DFT results

transition-state theory on optB88-vdW//r2SCAN+rVV10 run on amorphous HfO2 with 6.7 OH per nm², (cyclopentadienyl)tris(dimethylamido)hafnium adsorbed on a full inhibitor layer of hexafluoroacetylacetone (enol) (bound by Hhfac + OH* → C5HO2F6* + H2O; 2.5 per nm²), less one molecule per cell,, 1.19 nm² cell, gas at 10 Pa (remark: not checked against measurements; one patch of a glass that a learned potential made; the reference layer relaxed to a lower form; with estimated vibrations) finished: log10 of the equilibrium fractional coverage by the intact molecule, ignoring reactions (250 °C) = -3.4
rev-vdW-DF2 run on MoHCl4 adsorbed on Mo(110) (remark: some starts fell apart, so it may be short-lived) finished: net Bader charge on the adsorbate = -1.77 e, work function change on adsorption (one adsorbate per 1.12 nm²) = 0.15 eV, highest harmonic wavenumber of the adsorbate = 1683 cm-1
r²SCAN run on amorphous InGaZnO4 generated with a cooling rate of 270 K/ps, O atom (bonded to 2 Ga and 1 Zn at 1.84 to 1.92 Å), melt-quench model no. 7, without defects (remark: such values missed their lab check; a learned potential made the glass; the sign means little, as η is near 1) finished: quadrupole coupling C_Q of ¹⁷O = 4.44 MHz, field-gradient asymmetry η = 0.91
PBEsol ΔSCF on r2SCAN+rVV10 geometries run on OH-terminated α-cristobalite SiO2(101) bearing 4.9 single Si–OH groups per square nanometer, C atom (bonded to 3 H and Al; one of 2 alike) of intact adsorbed AlHMe2, adsorption density 0.61 nm⁻² (remark: its lab check passed, but had no case like this) finished: core-level C 1s binding energy (from the vacuum level of the adsorbate-free surface, calibrated to one measured line) = 288.70 eV
r²SCAN run on amorphous In-Ga-Zn oxide (In:Ga:Zn = 1:1:4), H atom (neighbours Zn at 1.67 Å (which has 3 O), Zn at 1.75 Å (3 O), Zn at 2.17 Å (4 O); nearest O at 2.34 and 2.66 Å) at interstitial H (charge -1; as H on metal; nearest metals Zn at 1.7 Å, Zn at 1.8 Å, Zn at 2.2 Å, Zn at 2.7 Å and Zn at 2.9 Å) (remark: such values missed their lab check, which had only other elements; a learned potential made the glass; usually not the lowest form at this charge; the sign means little, as η is near 1) finished: quadrupole coupling C_Q of ²H = 0.044 MHz, field-gradient asymmetry η = 0.90
RPBE//rev-vdW-DF2 run on the reaction BH* → B* + H* on Ru(0001) (remark: not checked against measurements) finished: reaction energy (each species adsorbed separately) = 0.02 eV
ωB97M-V//r2SCAN+rVV10 with a CCSD(T) cluster correction run on β-Si3N4(0001) with 6.0 NH2 and 6.0 NH per nm², reaction N-SiCl3* + NH3 → N-SiCl2(NH2)* + HCl (co-reactant's ligand exchange; following N-H* + SiCl4 → N-SiCl3* + HCl; the grafted Si is bonded to one NH of the surface), 1.50 nm² cell (remark: r2SCAN+rVV10 missed its lab check on barriers) finished: activation barrier (from the adsorbed state) = 0.65 eV, transition-state energy (relative to the separated reactants) = 0.33 eV, reverse barrier (from the adsorbed products) = 1.04 eV, overall barrier (largest rise from any state to a later one, desorption included) = 0.96 eV
ωB97X-D3(BJ) run on reactant complex of the gas-phase abstraction Cu(iPr-amd) + H → Cu(CH3CH(CH2)NC(CH3)NCH(CH3)CH3) + H2, doublet; iPr-amd: N,N'-diisopropylacetamidinate finished: C-H distance (bond that the reaction breaks) = 1.10 Å, C-H Mayer bond order (bond that the reaction breaks) = 0.96, H-H distance (bond that the reaction forms) = 2.82 Å, H-H Mayer bond order (bond that the reaction forms) = 0.00
r2SCAN+rVV10 run on Si(100)-(2×1) with two H per dimer, one on each dimer atom, tricarbonyl(1,3-cyclohexadiene)ruthenium adsorbed, simulation cell cross-section 1.18 nm² finished: shortest distance from the molecule's H to the surface's H = 2.16 Å
ωB97M-V//ωB97X-D3(BJ) run on gas-phase reaction MnO3Cl⁻ → MnO2Cl + O⁻ (remark: not checked against measurements; unsure, as CCSD(T) disagrees; the double hybrid and the other functionals disagree; a ground state's spin is unsure) finished: dissociation energy at 0 K = 5.12 eV
r2SCAN+rVV10 run on Ag adatom on a free-standing 1T-HfSe2 monolayer with a nearest-neighbour Se divacancy across the layer, one vacancy in the top and one in the bottom face, relaxed adsorption geometry (remark: this method missed its lab check) finished: distance from the sheet's mid-plane = 1.61 Å
transition-state theory on rev-vdW-DF2//r2SCAN+rVV10 run on Si0.5Ge0.5(100)-(2×1), with one Cl on each dimer atom, reaction SiHCl3 → SiHCl2* + Cl* (opening one of the surface's Si-Ge bonds), 1.22 nm² cell, gas at 10 Pa (remark: this method missed its lab check on sticking probabilities; a lower path may exist; one random arrangement of the alloy; the product can fall back, so it assumes a further step that takes 1 s; with estimated vibrations) finished: log10 of the net rate per site in s⁻¹, ignoring competing reactions (150 °C) = -28.6, log10 of the net rate per site in s⁻¹, ignoring competing reactions (250 °C) = -25.5, log10 of the net rate per site in s⁻¹, ignoring competing reactions (350 °C) = -23.5, log10 of the net rate per site in s⁻¹, ignoring competing reactions (450 °C) = -22.1